Computed values

Crystal	Symmetry	System	Theory	Remark	Result
AlMgScY	F-43m	(110) facet, 10.0 Å thick	r2SCAN	-	WF 3.91 eV
As3BGaIn	Imm2	P incorporated on the As sublattice (next to 2 B), 1 out of 15	r2SCAN	-	cell length a 3.839 Å; length of lattice vector b 3.831 Å; c-axis length 17.15 Å; average nearest-neighbor distance at the 2-coordinate dopant site 2.100 Å; relative change in mean atomic volume -0.821 %
Au3Mn	I4/mmm	-	PET-OMat-S (machine-learned potential)	-	polycrystalline shear modulus in the Voigt-Reuss-Hill approximation 24.65 GPa; Young's modulus (Voigt–Reuss–Hill average) 69.29 GPa; c11 139.3 GPa; c12 109.0 GPa; c13 115.6 GPa; c33 142.4 GPa
Ti3InN	R-3m	Se substituting for N, 1 in 7	r2SCAN+rVV10	doubtful: the cells may be in different spin or electronic states, so their differences needn't come from the stated change	substitution energy E_sub 3.31 eV
Ga5AlP2As4	P3m1	Ge substituting for P (site 2 of 2), 1 in 8	LDA	doubtful	cell spin magnetic moment 0.000 μ_B; maximum local spin moment 0.000 μ_B
Nb2O3	C2/c	(110) surface, 8.8 Å film	HSE06	-	WF 4.18 eV
Mg11PtSr	C2/m	Ca incorporated on the Sr sublattice, 1 out of 4	MACE-MPA-0 (machine-learned potential)	-	substitution energy E_sub 0.12 eV
Ni4P2Zr	P42/mnm	(001) facet, 7.1 Å thick	HSE06	-	electronic DOS in a window of about ±0.2 eV centered on the Fermi energy 0.458 states/eV per atom
Co3Cr2Ni3	Pmmm	Mn incorporated on the Ni sublattice (next to 6 Co, 4 Cr and 2 Ni), 1 out of 12	PBEsol	doubtful	electronic DOS in a window of about ±0.4 eV centered on the Fermi energy 1.167 states/eV per atom; spin polarization P close to the Fermi level 58.81 %; cell spin magnetic moment 2.22 μ_B; maximum local spin moment 1.877 μ_B
Co3NiSi4Yb2	C222	-	AM05	doubtful: it includes the strain energy of another functional's geometry	ΔH_mix relative to YbNi2Si2 (I4/mmm) and YbCo2Si2 (I4/mmm) 6.929 meV atom⁻¹
AuLa2Mg4Pd	Amm2	Ni incorporated on the Au sublattice, 1 out of 4	r2SCAN+rVV10	-	electronic DOS in a window of about ±0.4 eV centered on the Fermi energy 0.557 states/eV per atom
VSb2Se4	C2/m	neutral V vacancy (site 2 of 2), 28-atom cell, from the pure elements	PET-OMat-S (machine-learned potential)	doubtful: it includes the strain energy of another functional's geometry	defect formation enthalpy ΔHf 0.48 eV